First-principles data

When Ag substituting for Zn in TiZnGa2 [P4/mmm] (1 in 8) is calculated with MACE-MPA-0 (machine-learned potential), the substitution energy is 0.45 eV.